First-principles data

When the initial uptake of tetrakis(dimethylamido)titanium after the inhibitor (dimethylamino)trimethylsilane (100 Pa; a full layer wherever it stays) on bare Ru(0001) vs. amorphous Si3N4 (4.3 nm⁻² NH2, 4.3 nm⁻² NH) (under 10 Pa of precursor) is calculated with transition-state theory on rev-vdW-DF2//r2SCAN+rVV10 (no better than guessing on published processes) (remark: this method missed its lab check on sticking probabilities; first steps on ideal surfaces, not a film's selectivity; one patch of a glass that a learned potential made; the limits are for a further step that takes 1 s or no time; the slab has a lower form; this approach missed its lab check on selectivity; uptake on Ru(0001) may be too high), the lower limit of log10 of the uptake rate on Ru(0001) over that on Si3N4 (150 °C) is -15.6, the lower limit of log10 of the uptake rate on Ru(0001) over that on Si3N4 (250 °C) is -13.1, the lower limit of log10 of the uptake rate on Ru(0001) over that on Si3N4 (350 °C) is -11.5, the upper limit of log10 of the uptake rate on Ru(0001) over that on Si3N4 (150 °C) is -12.4, the upper limit of log10 of the uptake rate on Ru(0001) over that on Si3N4 (250 °C) is -10.5 and the upper limit of log10 of the uptake rate on Ru(0001) over that on Si3N4 (350 °C) is -9.2.